Task: estimate the DD-r2SCAN result for a pair made of substitutional O on the P site and substitutional Zn on the Ga site in GaP (net spin 1 μB at charge -1 and 0 μB at charge -2) (remark: one charge is never the lowest (negative U); the pair isn't bound at some charges; one vibration describes it poorly; such barriers missed their lab check, and real ones can be far lower).
Answer: classical barrier to electron trapping by the defect in charge state -1, from configuration-coordinate curves 0.01 eV

Q: What does HISS give for substitutional S on the O site in bixbyite In₂O₃ (net spin 0 μB at charge +6 and 1 μB at charge +5) (remark: it has rearranged away from the named sites; the same atoms are lower as another defect; one charge is never the lowest (negative U); an unsure charge correction; one vibration describes it poorly; the host also self-traps holes; such barriers missed their lab check, and real ones can be far lower)?
A: The classical hole trapping barrier from configuration-coordinate potential energy curves, defect charge +5 before capture is 0.51 eV.

Q: What does HSE06 give for substitutional Ru on the Al site in AlN (net spin 1 μB at charge 0 and 2 μB at charge -1) (remark: the spin is unsure; such barriers missed their lab check, and real ones can be far lower)?
A: The classical barrier to electron trapping by the defect in charge state 0, from configuration-coordinate curves is 0.70 eV and the activation barrier for capture of an electron at charge 0, Marcus model is 0.66 eV.

Q: What does DD-r2SCAN give for interstitial Ta in monoclinic HfO2 in P21/c (net spin 1 μB at charge +2 and 0 μB at charge +1) (remark: such barriers missed their lab check, and real ones can be far lower)?
A: The classical barrier to electron trapping by the defect in charge state +2, from configuration-coordinate curves is 0.52 eV and the activation barrier for capture of an electron at charge +2, Marcus model is 0.39 eV.

Q: What does DD-r2SCAN give for a gallium–nitrogen divacancy in GaN (net spin 1 μB at charge -1 and 0 μB at charge -2) (remark: such barriers missed their lab check, and real ones can be far lower)?
A: The classical barrier to electron trapping by the defect in charge state -1, from configuration-coordinate curves is 0.29 eV, the activation barrier for capture of an electron at charge -1, Marcus model is 0.35 eV and the Marcus hole-capture barrier, q = -2 is 0.85 eV.

Task: estimate the HISS result for a pair made of substitutional As on the Si site and an O monovacancy in α-quartz SiO₂ (net spin 1 μB at charge +2 and 0 μB at charge +1, in a metastable form at charge +1) (remark: it has rearranged away from the named sites; an unsure charge correction; such barriers missed their lab check, and real ones can be far lower).
Answer: classical hole trapping barrier from configuration-coordinate potential energy curves, defect charge +1 before capture 0.03 eV and Marcus hole-capture barrier, q = +1 0.01 eV

Task: estimate the HSE06 result for a carbon divacancy in 4H-SiC in P6₃mc, hexagonal (on the hexagonal site of C and the quasi-cubic site of C, net spin 1 μB at charge +3 and 0 μB at charge +2) (remark: the pair isn't bound at some charges; one vibration describes it poorly; such barriers missed their lab check, and real ones can be far lower).
Answer: classical hole trapping barrier from configuration-coordinate potential energy curves, defect charge +2 before capture 0.02 eV and Marcus hole-capture barrier, q = +2 0.01 eV

Q: What does r2SCAN give for substitutional Ir on the Al site in sapphire (Al₂O₃) (net spin 2 μB at charge +2 and 1 μB at charge +1) (remark: such barriers missed their lab check, and real ones can be far lower)?
A: The classical hole trapping barrier from configuration-coordinate potential energy curves, defect charge +1 before capture is 0.02 eV and the Marcus hole-capture barrier, q = +1 is 0.03 eV.

Q: What does HISS give for an oxygen–zinc divacancy in ZnGaInO₄ in P2/m, monoclinic (with its cations ordered, on the O site with 2 Ga + 2 Zn neighbours at a mean 1.99 Å, net spin 0 μB at charge +2 and 1 μB at charge +1, in a metastable form at charge +1) (remark: one charge is never the lowest (negative U); from an extrapolated curve; such barriers missed their lab check, and real ones can be far lower)?
A: The classical barrier to electron trapping by the defect in charge state +2, from configuration-coordinate curves is 0.16 eV, the activation barrier for capture of an electron at charge +2, Marcus model is 0.19 eV and the Marcus hole-capture barrier, q = +1 is 0.91 eV.

Q: What does HISS give for interstitial O in beta-Si₃N₄ (net spin 0 μB at charge 0 and 1 μB at charge -1) (remark: a lower electronic state was found; one charge is never the lowest (negative U); such barriers missed their lab check, and real ones can be far lower)?
A: The classical hole trapping barrier from configuration-coordinate potential energy curves, defect charge -1 before capture is 0.01 eV.

Task: estimate the r2SCAN result for a pair made of C on a lattice site and Zn on a lattice site in Si (net spin 2 μB at charge 0 and 1 μB at charge -1) (remark: the spin is unsure; depends on the cell's size; from an extrapolated curve; such barriers missed their lab check, and real ones can be far lower).
Answer: classical barrier to electron trapping by the defect in charge state 0, from configuration-coordinate curves 1.20 eV, activation barrier for capture of an electron at charge 0, Marcus model 1.05 eV, classical hole trapping barrier from configuration-coordinate potential energy curves, defect charge -1 before capture 0.08 eV and Marcus hole-capture barrier, q = -1 0.04 eV

Task: estimate the r2SCAN result for an oxygen divacancy in monoclinic Ga₂O₃ (on the O site with 3 Ga neighbours at a mean 1.91 Å and the O site with 3 Ga neighbours at a mean 1.87 Å, net spin 1 μB at charge +3 and 0 μB at charge +2, in a metastable form at charge +3) (remark: one charge is never the lowest (negative U); the pair isn't bound at some charges; one charge would lose its carrier to a band; the host also self-traps holes; such barriers missed their lab check, and real ones can be far lower).
Answer: classical hole trapping barrier from configuration-coordinate potential energy curves, defect charge +2 before capture 0.31 eV

Q: What does r2SCAN give for substitutional Hg on the Zr site in m-ZrO₂ (net spin 1 μB at charge -1 and 0 μB at charge -2) (remark: one charge is never the lowest (negative U); the host also self-traps holes; from an extrapolated curve; such barriers missed their lab check, and real ones can be far lower)?
A: The classical hole trapping barrier from configuration-coordinate potential energy curves, defect charge -2 before capture is 0.03 eV.